Within PBEsol ΔSCF on HSE06 geometries, an O atom (bonded to 1 Si at 1.58 Å and 1 Ga at 1.81 Å with an angle of 133°; 2.9 Å from the defect's centre; 3.2 Å into the amorphous SiO2 from the interface at the N face (000-1) of GaN) at interstitial H (charge -1; 4.0 Å into the amorphous SiO2 from the interface at the N face (000-1) of GaN) in a stack of SiO₂/GaN (polar faces) (remark: atoms' shifts narrowly missed their lab check; one small model of the interface; atoms move off their sites; not converged with the cell's size) is found to have a core-level O 1s binding-energy shift (relative to the same atom without the defect) of -0.54 eV and an initial-state part of the O 1s shift (relative to the same atom without the defect) of -0.69 eV.

the loss of one H atom from adsorbed CH₃OH to the Al/Ir-terminated IrAl(110) surface, leaving CH₂OH* and H* was studied in harmonic transition-state theory on RPBE//rev-vdW-DF2, where its log10 of the forward rate constant in s⁻¹ (200 °C) equals 2.4, its log10 of the forward rate constant in s⁻¹ (300 °C) equals 4.0, its log10 of the forward rate constant in s⁻¹ (400 °C) equals 5.2, its log10 of the backward rate constant in s⁻¹ (300 °C, per site at unit coverages) equals 2.9 and its log10 of the reaction probability per collision from the gas (300 °C) equals -10.4.

gaseous Fe(CO)4 (name: tetracarbonyliron) was studied in ωB97M-V//ωB97X-D3(BJ) (remark: unsure, as CCSD(T) disagrees; a ground state's spin is unsure), where its adiabatic ionization energy equals 6.96 eV.

Within PBE0-D3(BJ), the gas-phase reaction Ir(Me-amd)(CO)2 + H2 → IrH(CO)2 + HMe-amd (Me-amd: N,N'-dimethylacetamidinato) (remark: not checked against measurements) is found to have a reaction enthalpy at 298 K of 167.6 kJ/mol and a reaction entropy at 298 K and 1 bar of 69 J/(mol K).

the AbA CaC AcA CbC stacking polytype of 4-layer WS₂ (registry given bottom first, anions in caps) was studied in HSE06 on r2SCAN+rVV10 geometries (remark: not checked against measurements), where its valence band maximum relative to the vacuum above (at Γ) equals -5.596 eV, its share of the valence band maximum on layer 1 from the bottom equals 12 %, its share of the valence band maximum on layer 2 from the bottom equals 38 %, its share of the valence band maximum on layer 3 from the bottom equals 38 %, its share of the valence band maximum on layer 4 from the bottom equals 12 % and its conduction band minimum relative to the vacuum above (at K) equals -3.851 eV.

gaseous HfCp2Cl2 (name: dichlorobis(cyclopentadienyl)hafnium) was studied in r2SCAN-D4//ωB97X-D3(BJ) (remark: not checked against measurements), where its vertical ionization energy equals 8.19 eV, its adiabatic ionization energy equals 7.99 eV, its vertical electron affinity equals 0.25 eV, its adiabatic electron affinity equals 0.65 eV and its anion vertical detachment energy equals 0.97 eV.

Within PBEsol on rescaled r2SCAN geometries (VASP), Zr on Si's site at the triple Shockley stacking fault (5,3) on (0001) in CSi (P6₃mc, hexagonal) (4H stacking, Zhdanov indices ordered towards the Si face, total charge 0 e) (remark: not checked against measurements) is found to have a segregation energy (on the site nearest the fault plane, negative if bound, from the bulk's cubic site) of 0.166 eV and a segregation energy (on the lowest site near the fault, negative if bound, from the bulk's cubic site) of 0.013 eV.

Within RPBE, Si on Ca's site paired with one Ca vacancy in CaSi (Cmcm) (remark: not checked against measurements) is found to have a binding energy (positive if they attract) (Ca vacancy and Si on Ca's site) of 0.16 eV.

gaseous Mo(SiMe3)F5 was studied in PBE0-D3(BJ), where its dipole moment equals 4.31 D, its HOMO energy equals -7.70 eV, its calculated HOMO-LUMO gap equals 3.82 eV, its zero-point energy equals 324.6 kJ/mol, its standard entropy at 298 K equals 509 J/(mol K) and its harmonic wavenumber of the strongest infrared band equals 711 cm-1.

Within r2SCAN+rVV10, one CH4 molecule in organosilicate glass (SiCOH) with CH3/Si = 2/3 (Si₂₇C₁₈O₄₅H₅₄ model) (in one cell's bottleneck (nearest atom of the empty glass 1.4 Å from its center), at the TS, where the tightest contact is H···H at 2.01 Å) (remark: the glass is a bond-switching model; what the saddle joins is unconfirmed; the barrier is only a lower bound for its path; one of the path's saddles is unconfirmed, so the barrier may be too low; a lower path may be missing) is found to have a harmonic wavenumber of the guest with the glass held still (highest mode) of 3180 cm-1, a harmonic wavenumber of the guest with the glass held still (2nd highest mode) of 3160 cm-1, a harmonic wavenumber of the guest with the glass held still (3rd highest mode) of 3130 cm-1, a harmonic wavenumber of the guest with the glass held still (4th highest mode) of 3030 cm-1, a harmonic wavenumber of the guest with the glass held still (5th highest mode) of 1550 cm-1 and a harmonic wavenumber of the guest with the glass held still (6th highest mode) of 1550 cm-1.

Gallium-site arsenic in GaInO₄Zn (R3m, rhombohedral) (ordered supercell, charge state 0, 1E+20 defects/cc, isotropic average) was studied in PBEsol (partly with r2SCAN force constants) + T-matrix and Boltzmann transport (remark: the same calculation in r2SCAN missed its lab check; the real, disordered material conducts heat much less well), where its lattice thermal conductivity at 300 K (with only the defect's mass change) equals 23.2 W/(m K) and its lattice thermal conductivity at 300 K (with only the defect's force-constant change) equals 17.3 W/(m K).

P21/c HfO₂ co-doped with 12.5% Al and 6.25% Ce on the cation sublattice, charge-compensated by vacancies on 3.12% of O sites (relaxed lattice parameters and positions (zero stress), one Hf₂₆Al₄Ce₂O₆₂ SQS, no configurational averaging) was studied in DFT-LDA (remark: not checked against measurements), where its energy relative to the polar Pca21 phase equals -42.8 meV per formula unit.

electron attachment to an isolated Pt(PF₃)₂ molecule with dissociation into neutral Pt(PF₃) and the PF₃⁻ anion was studied in PBE0-D3(BJ)//ωB97X-D3(BJ) (remark: not checked against measurements), where its thermochemical threshold energy at 0 K equals 2.17 eV.

tetragonal (P42/nmc) HfO2 with Cd on 3.12% of the cation sites and compensating vacancies on 1.56% of the O sites (stress-free, one quasi-random Hf31CdO63 cell) was studied in hybrid DFT (HSE06) (remark: not checked against measurements; the tetragonal cell is distorted, and is tetragonal only on average), where its calculated band gap (counting any defect levels) equals 5.3 eV.

A Si atom (bonded to 2 H and 2 Cl) of intact adsorbed SiH2Cl2 on Ir(111) with a quarter monolayer of O adsorbed at fcc hollows in a (2×2) pattern (areal coverage of 0.98 per square nanometer) was studied in r2SCAN ΔSCF on r2SCAN+rVV10 geometries (remark: not checked against measurements; at best metastable, as a reacted form is lower), where its core-level Si 2p3/2 binding-energy shift (relative to Si bonded to 2 H and 2 Cl in gaseous SiH2Cl2, after adding the adsorbate-free surface's work function) equals -1.51 eV, its initial-state part of the Si 2p3/2 shift (relative to Si bonded to 2 H and 2 Cl in gaseous SiH2Cl2, after adding the adsorbate-free surface's work function) equals 1.43 eV and its final-state (screening) part of the Si 2p3/2 shift (relative to Si bonded to 2 H and 2 Cl in gaseous SiH2Cl2, after adding the adsorbate-free surface's work function) equals -2.94 eV.

Within B2GP-PLYP-D3(BJ)//ωB97X-D3(BJ), the gas-phase ion-pair formation e⁻ + MgMe(OH) → Mg(OH)⁺ + CH3⁻ + e⁻ (remark: not checked against measurements) is found to have a thermochemical threshold energy at 0 K of 10.16 eV.

An O atom (bonded to 1 In and 2 Zn; 1.57 Å from the defect) at interstitial H (charge +1; as a hydroxyl; nearest metals Zn at 2.2 Å, Zn at 2.3 Å, In at 2.7 Å, In at 2.7 Å and In at 2.8 Å) in amorphous indium gallium zinc oxide with an atomic ratio of In:Ga:Zn = 4:1:1 was studied in LAK on r2SCAN geometries (remark: such values missed their lab check; a learned potential made the glass; includes a lasting rearrangement of the glass), where its quadrupole coupling C_Q of ¹⁷O equals -3.46 MHz.

Oᵢ migration in Os (P6₃/mmc, hexagonal) was studied in RPBE on rescaled r2SCAN geometries (remark: the same calculation in r2SCAN missed its lab check on diffusivities; reaching this path from the most stable site may cost more), where its migration barrier for diffusion along [001] (without zero-point energy) equals 1.41 eV and its migration barrier for diffusion along [001] (with zero-point energy from r2SCAN) equals 1.38 eV.

La on Hf's site in a stack of amorphous HfO2 between W(110) electrodes with 6.2 more O per nm² (2.7 Å from the electrode's outer plane at interface 1, at a site bonded to 7 O, 8.8×10¹³ per cm²) was studied in DFT (PBEsol) (remark: one site in one model; includes a wider rearrangement of the stack; another form of the defect shifts it differently; only its sign was checked against measurements), where its shift of the electron barrier (positive if the effective work function rises) equals 0.43 eV.

Within DFT (r2SCAN), copper diffusion via vacancies in B₂Nb (P6/mmm, hexagonal) (substitutional on the Nb site, paired with V_Nb) (remark: this method missed its lab check; the ideal crystal is unstable in this method) is found to have an activation energy of diffusion at a fixed vacancy concentration of 4.98 eV.

Within hybrid DFT (HSE06), gallium-site magnesium paired with a hydrogen interstitial defect in zinc-blende GaP (F-43m, cubic) (ground-state structure at each charge state q) (remark: not checked against measurements) is found to have a lowest principal value of the elastic dipole (positive if it expands the crystal) (charge 0) of 8.0 eV, a middle principal value of the elastic dipole (positive if it expands the crystal) (charge 0) of 8.6 eV and a highest principal value of the elastic dipole (positive if it expands the crystal) (charge 0) of 8.6 eV.

Oxygen-site fluorine paired with oxygen-site nitrogen in monoclinic HfO₂ (charge -1, spin 1/2, on the O site with 4 Hf at a mean 2.20 Å and the O site with 3 Hf at a mean 2.08 Å, about C1 symmetry, nucleus: Hf with 7 O at 2.05 to 2.26 Å, 5.65 Å from the atom with the most spin) was studied in r2SCAN on HSE06 geometries (remark: hardly checked against measurements for such a metal; the orbital term is left out, and may be large; the isotropic part lacks core polarization), where its isotropic ¹⁷⁷Hf hyperfine coupling a equals 16.3 MHz and its axial ¹⁷⁷Hf hyperfine coupling b (A∥ = a + 2b) equals -0.45 MHz.

Within PBE0-D3(BJ) on r2SCAN+rVV10 geometries, the reaction Si-O + H2O → Si-OH + H-O of one molecule with one Si-O bond in organosilicate glass (SiCOH) with CH2 as a quarter of its bridges (modelled as Si32C16O48H32) (lowest found in a search over such bonds) (remark: barely checked against measurements; the glass is a bond-switching model; probably about 0.2 eV too low, to judge by coupled cluster on molecules) is found to have a transition-state energy (relative to the free gas and the empty glass) of 0.82 eV.

one He atom on free-standing pristine monolayer 1T-PtSe2 (at the transition state for passing through) was studied in r2SCAN+rVV10 (remark: bonds of the sheet break open), where its calculated gap between the filled and empty levels at Γ (in a periodic sheet of 48 atoms) equals 0.60 eV.